Task: estimate the RPBE//rev-vdW-DF2 result for O-O bond scission in adsorbed O$_2$ to give 2 O* on Rh(211) precovered by 16.9 O nm⁻² (periodic surface cell of 1.07 square nanometres) (remark: the layer has a lower arrangement that the search missed; the surface itself rearranges; may include a further rebuilding of the surface; the layer is metastable).
Answer: energy of the transition state less that on the clean surface, both relative to the gas 1.77 eV

Task: estimate the rev-vdW-DF2 result for the reaction Ru(tmm)* → Ru(CH2C(CH)CH2)* + H* on Ru(0001) precovered with 11.8 O per nm² (1.02 nm² cell, tmm: trimethylenemethane) (remark: this method missed its lab check on clean surfaces' barriers; the layer rearranges into a higher form than its reference, and a lower one may exist; it binds differently on the clean surface).
Answer: energy of the transition state less that on the clean surface, both relative to the gas 2.53 eV

Q: What does optB88-vdW//rev-vdW-DF2 give for the reaction MoH2Cp2* → MoHCp2* + H* on Mo(110) precovered with 4.6 H per nm² (periodic surface cell of 1.75 square nanometres) (remark: the same calculation in rev-vdW-DF2 missed its lab check on clean surfaces' barriers; the clean surface's value is doubtful)?
A: The energy of the transition state less that on the clean surface, both relative to the gas is 0.02 eV.

Task: estimate the RPBE//rev-vdW-DF2 result for the reaction Si2H6* + Br* → SiH3SiH2* + HBr* on Si-terminated C54-TiSi2(111) precovered with 8.8 Br per nm² (periodic surface cell of 1.36 square nanometres) (remark: the layer has a lower arrangement that the search missed; the barrier may be too high, as the path starts above the reactants' lowest state; the surface itself rearranges; the layer rearranges into a lower form than its reference; the search may have missed a lower arrangement of the layer; may include a further rebuilding of the surface; the layer is metastable; it binds differently on the clean surface).
Answer: energy of the transition state less that on the clean surface, both relative to the gas 2.30 eV